First-principles data

Formula & Symmetry & System & Theory & Remark & Surface energy [J/m²] & experiment \\
\hline
NbNi2Al & Fm-3m & (110)-oriented surface, 6.3 Å thick film & PET-OMat-S (machine-learned potential) & - & 1.90 & - \\
güggenite (MgCu2O3) & - & (010)-oriented surface, 9.5 Å thick film & PET-OMat-S (machine-learned potential) & - & 1.29 & - \\
zinc-blende ZnSe & F-43m & (110) surface, 12.2 Å film & DFT-r2SCAN & doubtful: it includes the strain energy of another functional's geometry & 0.42 & surface energy 0.6 J/m² ((110) face, fracture energy, fracture experiments) \\
LaCu2 & P6/mmm & (11-20) surface, 8.6 Å film & DFT-PBEsol & - & 1.30 & - \\
pyrite FeS2 & Pa-3 & (001) surface, 8.0 Å film & PET-OMat-S (machine-learned potential) & - & 1.00 & - \\
Zn4SSeTe2 & Cm & (010) surface, 10.4 Å film & DFT-r2SCAN & doubtful: it includes the strain energy of another functional's geometry & 0.33 & - \\
ordered GeS0.5Te0.5 & Cm & (010)-oriented surface, 8.1 Å thick film & SevenNet-l3i5 (machine-learned potential) & - & 0.20 & - \\
ordered In0.5Al0.5P & R3m & (11-20)-oriented surface, 9.9 Å thick film & r2SCAN+rVV10 & doubtful: it includes the strain energy of another functional's geometry & 0.92 & - \\
SnPb2S3 & Immm & (100) surface, 8.3 Å film & DFT-PBEsol & - & 0.30 & - \\
MnTe & P63/mmc & (11-20) surface, 8.4 Å film & DFT-PBE & not the ground state & 0.43 & - \\
BaAgAs & P63/mmc & (11-20) surface, 4.6 Å film & PET-MAD-S 1.6 (machine-learned potential) & - & 0.74 & - \\
MgBe3O4 & Cm & (010)-oriented surface, 7.1 Å thick film & SevenNet-l3i5 (machine-learned potential) & - & 0.77 & - \\
BaSrHfZrO6 & I-4 & (100)-oriented surface, 8.8 Å thick film & DFT-PBE & - & 1.11 & - \\
ordered RuGe0.5Si0.5 & P21 & (100)-oriented surface, 9.6 Å thick film & DFT-PBE & - & 1.77 & - \\
ordered Na0.5Li0.5S & C2/m & (010)-oriented surface, 9.2 Å thick film & DFT (LDA) & doubtful: it includes the strain energy of another functional's geometry & 0.60 & - \\
AlBAsSb & R3m & (11-20)-oriented surface, 5.8 Å thick film & revPBE & doubtful: it includes the strain energy of another functional's geometry & 0.69 & - \\
WTaO4 & P-421m & (100)-oriented surface, 9.9 Å thick film & SevenNet-l3i5 (machine-learned potential) & - & 1.11 & - \\
MgInAlO4 & R3m & (11-20) surface, 6.6 Å film & DFT-PBE & doubtful: it includes the strain energy of another functional's geometry & 1.22 & - \\
rock salt tin telluride & Fm-3m & (110)-oriented surface, 9.0 Å thick film & DFT (LDA) & doubtful: it includes the strain energy of another functional's geometry & 0.42 & - \\
ordered Sn0.5Ge0.5Te & Cm & (010)-oriented surface, 12.9 Å thick film & revPBE & - & 0.18 & - \\
Ag2HgSiTe4 & I-42m & (100) surface, 6.3 Å film & DFT-r2SCAN & - & 0.33 & - \\
TiNbSi2 & Cmmm & (010)-oriented surface, 6.7 Å thick film & DFT-PBEsol & - & 1.51 & - \\
Nb2Cr2CN & P21/m & (010)-oriented surface, 9.1 Å thick film & DFT-PBEsol & doubtful: a missing or small moment may come from starting with too little spin, or none & 3.34 & - \\
Co2PtAl & Pmmm & (110) surface, 4.3 Å film & EAM (force field) & - & 1.95 & - \\